Simulation summary

[r²SCAN+rVV10] Nb4AsP3 [Pc], neutral Nb vacancy (next to 2 As and 4 P), 32-atom cell (remark: doubtful): theoretical energy of the lowest unoccupied state relative to the highest occupied state = 0.000 eV
[HSE06+D3] NbS2Br2 [C2/m], sheet, 2 layers: mean nearest-neighbor separation = 2.374 Å, thickness t measured between outermost atomic centres = 10.73 Å, mean interlayer d-spacing = 6.704 Å
[PET-OMat-S (machine-learned potential)] SrMnNiGe2 [I-4m2], (100) surface, 4.1 Å film: surface energy γ = 1.0 J/m^2
[HISS+SOC] YHBrI [P3̄m1] (remark: doubtful: differences from other cells or methods may come from unequal k-meshes, smearings or other settings): CBM effective mass = 0.82 m_e
[r²SCAN+SOC] Au₂SnSb [R3̄m], (112̄0) surface, 8.1 Å thick layer (remark: doubtful: it includes the strain energy of another functional's geometry): surface energy γ = 0.7 J/m^2
[DFT (PBEsol)] TiPo [P6₃/mmc], (112̄0) surface, 7.4 Å thick layer: surface energy γ = 0.7 J/m^2
[hybrid DFT (HSE06)] WRu₄Al₃ [I4/mmm], (100) surface, 8.5 Å thick layer: N(E) within ~0.2 eV of E_F = 0.390 states/eV per atom
[DFT (r2SCAN)] BaAg2IrF8 [P2/m], neutral Li interstitial, 36-atom cell (remark: doubtful: the average over energy may be far from the value at the Fermi level itself, and can even change the other way): N(E) within ~0.4 eV of E_F = 0.235 states/eV per atom